DFT results

Within GGA-PBEsol, luzonite AlGa3As4 (P-43m, No. 215) is found to have a density of 4.890 g/cm³, a mean distance to the nearest neighbour of 2.454 Å, a lattice constant a of 5.667 Å, a mean distance from Ga to its 4 nearest neighbours of 2.454 Å and a mean distance from Al to its 4 nearest neighbours of 2.454 Å.